Computed values

- Al4Sb3As (P-43m), Pt_Al center, chemically ordered alloy: r2SCAN+rVV10 with HSE06 band edges maximum stable charge state 1 e, lowest stable defect charge state -1 e
- Ge4SeS3 (P-1), Ta_Ge center, ordered alloy, Wyckoff position 2i, coordinated by 3 S at an average distance of 2.44 Å: hybrid DFT (HSE06) (remark: a charge may not be stable) maximum stable charge state 3 e, lowest stable defect charge state -2 e